DFT results

Calculations on diffusion of the pair of substitutional S and a vacancy on Si sites along the coincidence interface of C54 TiSi2(001) with Ru(0001) (matched at 1:3 surface cells, rotated by 29.9°, Ru strained by 2% and 1.4%, with a the shortest axis and c the longest) with PBEsol (remark: the same calculation in r2SCAN missed its lab check; an idealized interface) yield a migration energy along [110] of 0.51 eV, a migration barrier in the plane, perpendicular to [110] of 0.51 eV, a lowest-direction migration energy relative to bulk of -0.48 eV and a migration barrier in the easiest direction minus the bulk's, plus the segregation energy of -0.77 eV.